DFT results

At the HSE06 level, Ce2ZrO6 (space group P-3m1) shows a calculated smallest direct gap of 3.314 eV.
At the optB88-vdW level, MoWS4 (space group R3m, no. 160) shows a cell volume per atom of 18 Å^3/atom.